DFT results

Task: estimate the rev-vdW-DF2 on r2SCAN+rVV10 geometries result for the reaction Ge-S + H2S → Ge-SH + H-S of one molecule with one Ge-S bond in amorphous GeS2 (mean over 3 typical bonds) (remark: barely checked against measurements; a learned potential made the glass; probably about 0.2 eV too low, to judge by coupled cluster on molecules).
Answer: transition-state energy (relative to the free gas and the empty glass) 1.06 eV and activation barrier (from the molecule's lowest state beside the bond) 0.88 eV

Q: What does hybrid DFT (HSE06) give for interstitial O near the interface of ZrO2/SiO2 on Si(001) (0.6 Å into the Si from interface 1, the upper (001) face of Si against SiO2, bonded to 2 Si at charge 0) (remark: one site in one model; shallow levels aren't counted; the defect moves or rebonds away from this site)?
A: The stable charge across the gap of Si is 0.00 e.